- TaVB4 (P6/mmm), (11-20) surface, 4.6 Å film: HSE12s (remark: doubtful: it includes the strain energy of another functional's geometry) surface energy 3.22 J/m2
- (11-20) Cl6 Cs1 In1 Mn1 surface (No. 149), film thickness 13.1 Å: DFT-PBEsol ionization potential 5.85 eV
- Au3 Ga4 Ir1 La2 (No. 115): DFT-PBEsol density of states within about 0.4 eV of the Fermi level 0.560 states/eV per atom
- (001) Al6 Co3 Ni2 Rh1 surface (No. 12), film thickness 18.3 Å: HSEsol calculated band gap 0.00 eV
- (100) Mo5 Sc1 surface (No. 65), film thickness 11.1 Å: DFT (LDA) work function 4.23 eV
- Ni9Si2Sb (P4/mmm), neutral Sb vacancy, 48-atom cell: DFT-r2SCAN density of states within about 0.4 eV of the Fermi level 0.745 states/eV per atom
- (100) Ge2 Rh1 Y1 Zn1 surface (No. 119), film thickness 6.0 Å: rMS-RPBEl work function 4.06 eV
- (100) La2 Mg1 Y1 surface (No. 119), film thickness 7.4 Å: DFT-PBEsol surface energy 0.90 J/m2
- Al2 Co2 Ti1 (No. 139), lead substituting for aluminum, site fraction 1/10: DFT-r2SCAN density of states within about 0.4 eV of the Fermi level 0.777 states/eV per atom, spin polarisation near the Fermi level -36.93 %, net spin moment of the cell 15.94 μB, largest spin moment on one atom 1.654 μB
- (10-10) In1 Pt4 Sc3 surface (No. 166), film thickness 6.6 Å: vdW-DF3-opt2 work function 3.91 eV
- (001) Cr1 N3 Zr2 surface (No. 71), film thickness 9.3 Å: DFT-HSE06 magnetic moment 0.53 μB/atom
- (110) Hf5 In1 Ru4 surface (No. 123), film thickness 9.0 Å: DFT-r2SCAN density of states within about 0.2 eV of the Fermi level 0.611 states/eV per atom